Computed values

Calculations on rhombohedral Al2Cu3Ni3 (R-3m) with MACE-MPA-0 (machine-learned potential) yield a lowest optical phonon at the zone centre (negative if imaginary) of 96.73 cm⁻¹. Calculations on an atomically thin sheet of MoS2 (+3% uniaxial strain along a shortest lattice vector, other dimensions held) with PW91 yield a lowest optical phonon at the zone centre (negative if imaginary) of 267.5 cm⁻¹. Calculations on SiSn (Pmma) (-1.2% biaxial strain in the (100) plane) with PBEsol yield a lowest optical phonon at the zone centre (negative if imaginary) of -36.99 cm⁻¹. With PBE, we obtain for tetragonal ZrHfSe4 (I-4m2) (+3% uniaxial strain along [001], other dimensions held) a lowest optical phonon at the zone centre (negative if imaginary) of -30.30 cm⁻¹. With PBEsol, we obtain for an atomically thin sheet of PtTe a lowest optical phonon at the zone centre (negative if imaginary) of 90.11 cm⁻¹. Calculations on beta-Sn (I4_1/amd) with GFN1-xTB (tight binding) yield a lowest optical phonon at the zone centre (negative if imaginary) of -55.59 cm⁻¹. With PBEsol, we obtain for trigonal AgKF2 (P-3m1) a lowest optical phonon at the zone centre (negative if imaginary) of 60.98 cm⁻¹. Calculations on an atomically thin sheet of CuSe with PBE yield a lowest optical phonon at the zone centre (negative if imaginary) of 106.6 cm⁻¹.